DFT results

| Crystal | Symmetry | Case | Functional | Result | experimental value |
|---|---|---|---|---|---|
| cubic perovskite BaRuO3 | Pm-3m | - | rSCAN | calculated band gap 0.00 eV | - |
| hexagonal NiPt | P-6m2 | +2.4% uniaxial strain along [0001] | vdW-DF-C09 | net moment 0.52 μB/atom | unstrained NiPt (disordered, Fm-3m): saturation moment per atom 0.25 μB (disordered, vibrating sample magnetometer) |